DFT results

Q: What does HSE06 give for Pt on Si's site next to interstitial O in diamond cubic Si (Fd-3m) (charge +1, spin 1/2, about Cs symmetry, nucleus: Si with 1 Pt at 2.33 Å and 3 Si at 2.35 to 2.37 Å, 2.33 Å from the atom with the most spin) (remark: probably depends on the cell's size)?
A: The net spin on the atom (in its Voronoi cell) is 0.119 electrons, the net s spin on the atom (in its PAW sphere) is 0.003 electrons, the net p spin on the atom (in its PAW sphere) is 0.046 electrons and the net d spin on the atom (in its PAW sphere) is 0.002 electrons.